We ran r2SCAN+SOC on ordered BaSn2.75Ge0.25 (Imm2, orthorhombic) (remark: doubtful: it includes the strain energy of another functional's geometry) and found that its mixing enthalpy with respect to I4/mmm BaGe3 and I4/mmm BaSn3 is 5.017 meV/atom.